{"formula": "Ga2AlN3", "sg": "P6_3mc", "xc": "DFT (PBEsol)", "mean atomic volume [A^3/atom]": 11.1}
{"formula": "Ta2Sn", "sg": "P6_3/mmc", "xc": "MACE-MPA-0 (machine-learned potential)", "mean atomic volume [A^3/atom]": 19.0}
{"formula": "GeGa2Te4", "sg": "R-3m", "xc": "PET-MAD-S 1.6 (machine-learned potential)", "mean atomic volume [A^3/atom]": 27.0}
{"formula": "ordered ZnSe0.5Te0.5", "sg": "R3m", "case": "under biaxial strain of +1.2% in the (0001) plane", "xc": "DFT (PBEsol)", "mean atomic volume [A^3/atom]": 25.5}